Calculated properties

ordered Mg0.75Zn0.25SiO3 in C2 by MACE-MPA-0 (machine-learned potential) => elastic Debye temperature 600.4 K
PtCoFe in Imm2 by EAM (force field) => bulk modulus 194 GPa
CaC2-II in C2/c, N_C defect, 1 in 16 by r²SCAN+rVV10 => calculated widest gap near the Fermi level 1.944 eV, calculated gap between filled and empty levels 0.000 eV
AlBN2 in R3m, neutral Al-on-B antisite, 28-atom cell, from the pure elements by MACE-MPA-0 (machine-learned potential) => defect formation energy -1.21 eV